Calculated properties

Crystal, Symmetry, Method, Average volume per atom [Å³ per atom]
Ta2NbVN4, P-6m2, r²SCAN, 10.3